With r²SCAN+rVV10, we obtain for Ca$_2$Ag$_3$AuGe$_2$S$_8$ (P2) (remark: doubtful: it includes the strain energy of another functional's geometry) an excess enthalpy over a mechanical mixture of I222 CaAg$_2$GeS$_4$ and I222 CaAu$_2$GeS$_4$ of 4.187 meV atom⁻¹.